* gas-phase reaction Ni(dmap)2 → NiH(dmap) + CH3N(CH3)CH2C(CH3)O, dmap: 1-dimethylamino-2-propoxide: rev-vdW-DF2//ωB97M-V (remark: the same calculation in ωB97M-V missed its lab check on main-group barriers; the saddle lies below the separated products; a ground state's spin is unsure; the products need a change of spin) activation enthalpy at 298 K (one step) 142.2 kJ/mol
* WO2Cl + SiH3Cl abstraction channel of the gas-phase WO2Cl2 + SiH3 reaction: r2SCAN-D4//ωB97X-D3(BJ) (remark: the same calculation in ωB97M-V missed its lab check on activation energies; the saddle lies below the separated products; strong spin-orbit coupling is left out) activation enthalpy at 298 K (from separated reactants, doublet path) -8.5 kJ/mol
* the gas-phase abstraction Ru(Me-amd)2(CO)2 + H → Ru(CH3NC(CH3)NCH2)(Me-amd)(CO)2 + H2, Me-amd: N,N'-dimethylacetamidinate: r2SCAN-D4//ωB97X-D3(BJ) (remark: the same calculation in ωB97M-V missed its lab check on activation energies) activation enthalpy at 298 K (from separated reactants, doublet path) -26.8 kJ/mol
* SiH(CH3)3 + Zn(C2H5)2 → SiH(CH2CH3)(CH3)2 + Zn(C2H5)(CH3) (gas-phase ligand exchange): PW6B95-D3(BJ)//ωB97X-D3(BJ) (remark: not checked against measurements) activation enthalpy at 298 K (from separated reactants, singlet path) 179.4 kJ/mol